* 4H-carborundum, Cr(Si) defect, 4H polytype, charge -1, spin 3/2, on the quasi-cubic site of Si, about Cs symmetry, nucleus: Si with 4 C at 1.85 to 1.89 Å, 3.08 Å from the atom with the most spin, mean of 4 alike: r2SCAN on HSE06 geometries (remark: the isotropic part lacks core polarization) Fermi-contact hyperfine coupling a for silicon-29 -17.7 MHz, anisotropic ²⁹Si hyperfine constant b (A∥ = a + 2b) -0.76 MHz
* 8-formula-unit SrTiO3 perovskite supercell with 4 Ba substituted for Sr, one quasi-random cell, (001) film at -2% biaxial strain, space group P42mc, pseudocubic axes a ≤ b: r2SCAN+rVV10 (remark: this method missed its lab check; for one orientation of the dopants; the cell is polar, so this may be a frozen ferroelectric's response; r2SCAN+rVV10 missed a lab check of how strain shifts anatase's soft mode; omits the quantum motion that keeps real SrTiO3 non-polar) frequency of the a-polarised soft phonon 153 cm-1, soft phonon frequency for polarization along b 153 cm-1, c-axis soft-mode frequency 166 cm-1, soft-mode share of the a-axis lattice permittivity 0.58, relative weight of the soft mode in the phonon part of the permittivity (E ∥ b) 0.58, ratio of the soft-mode dielectric strength to the ionic permittivity along c 0.23